Computed values

- ruthenium monoaluminide (RuAl) [Pm-3m], Nb diffusion by exchange with a vacancy, occupying the Al lattice site, associated with a missing Al atom: RPBE on r2SCAN geometries (remark: the same calculation in r2SCAN missed its lab check; the vacancy wasn't relaxed in its final electronic state) diffusion activation energy at constant vacancy concentration 3.44 eV
- platinum dialuminide (PtAl2) [Fm-3m], Be diffusion by exchange with a vacancy, occupying the Al lattice site, associated with a missing Al atom: PBEsol on r2SCAN geometries (remark: the same calculation in r2SCAN missed its lab check) diffusion activation energy at constant vacancy concentration 0.86 eV
- molybdenum mononitride (MoN) [Pnma], Nb diffusion by exchange with a vacancy, Mo-site substitution plus Mo vacancy, b < c < a cell convention: RPBE on r2SCAN geometries (remark: the same calculation in r2SCAN missed its lab check; the perfect host can distort, which makes this less sure) diffusion activation energy at constant vacancy concentration 2.70 eV
- tantalum diboride (TaB2) [P6/mmm], Si diffusion by exchange with a vacancy, occupying the Ta lattice site, associated with a missing Ta atom: PBEsol on r2SCAN geometries (remark: the same calculation in r2SCAN missed its lab check; an upper bound) diffusion activation energy at constant vacancy concentration 4.17 eV
- vanadium aluminium carbide (V2AlC) [P6_3/mmc], Bi diffusion by exchange with a vacancy, occupying the Al lattice site, associated with a missing Al atom: optB86b-vdW on r2SCAN geometries (remark: the same calculation in r2SCAN missed its lab check; may not be converged with the cell's size) diffusion activation energy at constant vacancy concentration 0.23 eV
- ScAl [Pm-3m], Ti migration by the vacancy mechanism, on Sc's site, paired with a vacancy of Sc: PBEsol on r2SCAN geometries (remark: the same calculation in r2SCAN missed its lab check; the whole cell distorts, so it may depend on the cell's size) diffusion activation energy at constant vacancy concentration 1.71 eV
- OsAl [Pm-3m], Re migration by the vacancy mechanism, on Al's site, paired with a vacancy of Al: PBEsol on r2SCAN geometries (remark: the same calculation in r2SCAN missed its lab check) diffusion activation energy at constant vacancy concentration 4.99 eV
- zirconium boride (ZrB2) [P6/mmm], Os diffusion by exchange with a vacancy, occupying the Zr lattice site, associated with a missing Zr atom: PBEsol on r2SCAN geometries (remark: the same calculation in r2SCAN missed its lab check; may not be converged with the cell's size) diffusion activation energy at constant vacancy concentration 4.58 eV
- titanium aluminum carbide (Ti2AlC) [P6_3/mmc], Sc diffusion by exchange with a vacancy, occupying the Al lattice site, associated with a missing Al atom: PBEsol on r2SCAN geometries (remark: the same calculation in r2SCAN missed its lab check; a structure wasn't relaxed in its final electronic state) diffusion activation energy at constant vacancy concentration 0.98 eV
- molybdenum hemicarbide (Mo2C) [Pbcn], Mg diffusion by exchange with a vacancy, substituting for Mo, with an Mo vacancy partner, cell setting a < c < b: r2SCAN (remark: this method missed its lab check) diffusion activation energy at constant vacancy concentration 2.57 eV
- tantalum aluminum carbide (Ta2AlC) [P6_3/mmc], vanadium diffusion by exchange with a vacancy, occupying the Al lattice site, associated with a missing Al atom: RPBE on r2SCAN geometries (remark: the same calculation in r2SCAN missed its lab check) diffusion activation energy at constant vacancy concentration 1.15 eV
- dititanium nitride (Ti2N) [P4_2/mnm], Cd diffusion by exchange with a vacancy, occupying the Ti lattice site, associated with a missing Ti atom: optB86b-vdW on r2SCAN geometries (remark: the same calculation in r2SCAN missed its lab check) diffusion activation energy at constant vacancy concentration 1.25 eV
- vanadium(III) nitride (VN) [P-6m2], Y diffusion by exchange with a vacancy, occupying the V lattice site, associated with a missing V atom: r2SCAN (remark: this method missed its lab check; a structure wasn't relaxed in its final electronic state) diffusion activation energy at constant vacancy concentration 1.49 eV
- molybdenum monophosphide (MoP) [P-6m2], Sn diffusion by exchange with a vacancy, occupying the P lattice site, associated with a missing P atom: PBEsol on r2SCAN geometries (remark: the same calculation in r2SCAN missed its lab check) diffusion activation energy at constant vacancy concentration 2.09 eV
- tantalum(IV) carbide (TaC) [Fm-3m], Cd diffusion by exchange with a vacancy, occupying the C lattice site, associated with a missing C atom: r2SCAN (remark: this method missed its lab check) diffusion activation energy at constant vacancy concentration 3.00 eV
- titanium aluminum nitride (Ti2AlN) [P6_3/mmc], Y diffusion by exchange with a vacancy, occupying the Al lattice site, associated with a missing Al atom: PBEsol on r2SCAN geometries (remark: the same calculation in r2SCAN missed its lab check; an upper bound) diffusion activation energy at constant vacancy concentration 0.41 eV
- tantalum(III) nitride (TaN) [P-62m], Zn diffusion by exchange with a vacancy, occupying the Ta lattice site, associated with a missing Ta atom: PBEsol on r2SCAN geometries (remark: the same calculation in r2SCAN missed its lab check; may not be converged with the cell's size) diffusion activation energy at constant vacancy concentration 4.33 eV
- zirconium disilicide (ZrSi2) [Cmcm], La diffusion by exchange with a vacancy, Si-site substitution with a V_Si partner, c < a < b setting: optB86b-vdW on r2SCAN geometries (remark: the same calculation in r2SCAN missed its lab check) diffusion activation energy at constant vacancy concentration -0.38 eV
- titanium(III) nitride (TiN) [Fm-3m], In diffusion by exchange with a vacancy, occupying the N lattice site, associated with a missing N atom: r2SCAN (remark: this method missed its lab check; an upper bound) diffusion activation energy at constant vacancy concentration 3.01 eV
- RhAl [Pm-3m], Na migration by the vacancy mechanism, on Al's site, paired with a vacancy of Al: r2SCAN (remark: this method missed its lab check; an upper bound) diffusion activation energy at constant vacancy concentration 2.34 eV